Calculated properties

rutile TiO2 with 1 Dy for Ti and 1 F for O in 16 formula units, lowest arrangement found, stress-free, space group Cm, the ideal rutile cell's axes a ≤ b by PBEsol (remark: not checked against measurements; the rutile cell can't hold a distortion that may lower it; the cell is polar, so this may be a frozen ferroelectric's response; undoped rutile TiO2 comes out much too soft; includes local shifts around the defects) → ionic polarization P_ion (nominal charges) 9.7 μC/cm2
Ru solute at the Σ7(321)[-111] STGB of fcc Cu, solute coverage of one atom per 0.96 nm² by r2SCAN (remark: not checked against measurements) → surface segregation energy from a substitutional site in bulk Cu, solute left at its as-cleaved site (negative if bound) 0.36 eV
pristine W(110) slab, band of the bend of CH bonded to two C and W (the 6th highest in wavenumber of 7 such; one mode per cell) at the reacting site after the step aniline → NHPh* + H* (aniline dissociates at a bond to H), in-plane cell area of 1.1 nm² by PBEsol (remark: not checked against measurements; the product may have lower forms) → IIR per cell (E ⊥ surface) 3.5 km/mol
pristine (111) facet of Pt, ordered monolayer of the amine C4H11N (R-NH2 → RNH2*, R = butyl), grafting density 4.28 molecules/nm², 2 per simulation cell by optB88-vdW on rev-vdW-DF2 geometries (remark: this kind of calculation missed its lab check; such changes were mostly too negative; noisy by about 0.05 eV) → overlayer-induced change in work function ΔW -3.41 eV
zinc-blende GaAs, W_i center, charge +1, spin 1/2, about C3v symmetry, nucleus: Ga with 4 As at 2.44 to 2.46 Å, 4.73 Å from the atom with the most spin, mean of 3 alike by HSE06 → Voronoi spin population of the atom 0.004 electrons, s contribution to the site's PAW-sphere spin magnetisation 0.001 electrons, p-orbital spin population in the atom's PAW sphere 0.003 electrons
4H-SiC, chlorine dopant on a carbon site next to a vanadium dopant on a silicon site, 4H polytype, charge +1, spin 3/2, on the quasi-cubic site of C and the quasi-cubic site of Si, about Cs symmetry, nucleus: Cl with 3 Si at 2.24 to 2.55 Å and 1 V at 2.35 Å, part of the defect, 2.35 Å from the atom with the most spin by r2SCAN on HSE06 geometries (remark: the isotropic part lacks core polarization; in a test radical the isotropic part was over 25% off the all-electron value) → Fermi contact term for ³⁵Cl 25.9 MHz, anisotropic ³⁵Cl hyperfine parameter b (A∥ = a + 2b) 0.61 MHz
a-In–Ga–Zn–O with cation ratio In:Ga:Zn = 1:1:4, In atom (neighbours O at 2.04, 2.06, 2.08 and 2.08 Å; nearest metal Zn at 3.10 Å; 4.53 Å from the defect) at an O vacancy holding one H (charge 0; as H on metal; the missing O was bonded to 1 Ga and 2 Zn; nearest metals Ga at 1.9 Å, Zn at 2.0 Å, Zn at 2.3 Å, In at 2.8 Å and Zn at 3.5 Å) by HSE06 on r2SCAN geometries (remark: not checked against measurements; a learned potential made the glass; it may ionize in a larger cell; this method's Ga and In couplings were 30 to 70% too small in two measured radicals; the isotropic part lacks core polarization; this form is never the stable one in HSE06) → isotropic ¹¹⁵In HFCC 44.9 MHz, ¹¹⁵In hyperfine interaction along the principal axis of weakest coupling 43.3 MHz, ¹¹⁵In HFCC (intermediate-magnitude principal component) 45.5 MHz, largest-magnitude principal value of the ¹¹⁵In hyperfine tensor 46.0 MHz
a-In–Ga–Zn–O with cation ratio In:Ga:Zn = 3:1:1, Zn atom (bonded to 4 O; 3.73 Å from the defect) at an O vacancy holding one H (charge +1; as H on metal; the missing O was bonded to 1 In and 2 Ga; nearest metals Ga at 1.9 Å, Ga at 2.2 Å, In at 2.8 Å, In at 3.4 Å and In at 3.5 Å) by LAK on r2SCAN geometries (remark: such values missed their lab check; a learned potential made the glass; the sign means little, as η is near 1) → C_Q (e²qQ/h) of ⁶⁷Zn -19.5 MHz
α-cristobalite SiO2(101) with 4.9 single silanols per nm², band of the O-H stretch of weakly hydrogen-bonded OH bonded to Si (the higher in wavenumber of 2 such; 2 modes per cell) at the reacting site before the step O-H* + SiMe3(NMe2) → O-SiMe3* + HNMe2, 1.6 nm² cell by rev-vdW-DF2 (remark: not checked against measurements) → IIR per cell (E ⊥ surface) 5.0 km/mol
interstitial Sc atom in sp²-bonded a-BN, charge state q = +2, electron chemical potential at midgap, average over the cells' most stable sites by r2SCAN+rVV10 on r2SCAN geometries (remark: not checked against measurements; the glass is a bond-switching model; charge or spin leaves the guest in some cells; the guest binds to a flaw of the glass in some cells; the glass settled further in some cells) → E_sol (ref. bulk Sc) -2.07 eV, incorporation energy relative to an isolated Sc atom -6.27 eV
IrSi (Pnma), solute La atoms, chemical-potential range limited by precipitation of the pure elements or by vacancies forming spontaneously, without other compounds as competing phases by r2SCAN (remark: this method missed its lab check; may not be converged with the cell's size; this route is in doubt) → equilibrium activation energy Q for diffusion via Si vacancies in the Ir-rich limit, measured from its lowest-energy site 1.67 eV, equilibrium Ea for Si-vacancy-assisted diffusion from the ground-state site, Si-rich 4.85 eV
LaAlO3 glass, one H2O molecule, at the minimum-energy site of one simulation cell, centre 2.4 Å from the closest atom of the guest-free glass, closest contact H···O = 1.48 Å by PBE0-D3(BJ) on r2SCAN+rVV10 geometries (remark: not checked against measurements; a learned potential made the glass; for the intact gas, which may also react with the glass) → ΔE_sol (free gas → dissolved state, negative if exothermic) -0.72 eV